Calculated properties

Task: estimate the SevenNet-l3i5 (machine-learned potential) result for In substituting for Sn in Ni2SnAs (Pmmn) (1 in 8).
Answer: substitutional energy 0.13 eV

Task: estimate the optB88-vdW result for a gallium-on-platinum substitution (GaPt) in intermetallic MgScPtCu (F-43m) (site fraction 1/8) (remark: doubtful: it includes the strain energy of another functional's geometry).
Answer: substitutional energy 1.25 eV

Q: What does PBEsol give for Ga substituting for Si (9-fold site) in Nb5Si3 (Fmmm) (1 in 12)?
A: The substitutional energy is 0.92 eV.

Q: What does HSE06 give for an indium-on-gallium substitution (InGa) in intermetallic Ir2ZnGa (Fm-3m) (site fraction 1/8)?
A: The substitutional energy is 1.16 eV.

Q: What does rMS-RPBEl give for an arsenic-on-tellurium substitution (AsTe) in HfTeH2 (R3m) (site fraction 1/16) (remark: doubtful: it includes the strain energy of another functional's geometry)?
A: The substitutional energy is 0.68 eV.

Q: What does rVV10 give for a phosphorus substitutional (PC) (site 1 of 2) in carbon (C) (R-3m) (site fraction 1/64)?
A: The substitutional energy is 3.40 eV.

Q: What does HSE06 give for a rhenium-on-tungsten substitution (ReW) in tungsten digermanide (WGe2) (I4/mmm) (site fraction 1/9)?
A: The substitutional energy is 0.14 eV.

Task: estimate the optB88-vdW result for a tungsten-on-niobium substitution (WNb) in intermetallic NbNi5 (F-43m) (site fraction 1/4) (remark: doubtful: it includes the strain energy of another functional's geometry).
Answer: substitutional energy 1.16 eV

Q: What does LDA give for a phosphorus-on-silicon substitution (PSi) (site 2 of 4) in SnSi4 (tin silicide) (C2/c) (site fraction 1/24) (remark: doubtful: it includes the strain energy of another functional's geometry)?
A: The substitutional energy is 0.01 eV.

Task: estimate the PBEsol result for a platinum-on-silicon substitution (PtSi) in chalcopyrite zinc silicon diphosphide (site fraction 1/10).
Answer: substitutional energy 1.51 eV

Task: estimate the r2SCAN+SOC result for a magnesium-on-zirconium substitution (MgZr) in dizirconium silicide (Zr2Si) (I4/mcm) (site fraction 1/16) (remark: doubtful: it includes the strain energy of another functional's geometry).
Answer: substitutional energy 1.83 eV

Task: estimate the LDA result for a lead-on-germanium substitution (PbGe) (site 2 of 2) in Ag4CdGe2S7 (Cc) (site fraction 1/4) (remark: doubtful: it includes the strain energy of another functional's geometry).
Answer: substitutional energy 0.96 eV

Q: What does PBEsol give for a zinc-on-silver substitution (ZnAg) in AgIBr2 (C2/m) (site fraction 1/8)?
A: The substitutional energy is -0.45 eV.

Task: estimate the HSE06 result for a lutetium-on-lanthanum substitution (LuLa) (12-fold site) in intermetallic La3PdCu3 (C2) (site fraction 1/15).
Answer: substitutional energy 0.21 eV

Task: estimate the PBEsol result for Pd substituting for Ni in BaNi2Cu3 (Cmcm) (1 in 8).
Answer: substitutional energy -0.46 eV

Task: estimate the PBEsol result for a ruthenium-on-iron substitution (RuFe) in YFe2Ge2 (yttrium iron germanide) (I4/mmm) (site fraction 1/10) (remark: doubtful).
Answer: substitutional energy -0.19 eV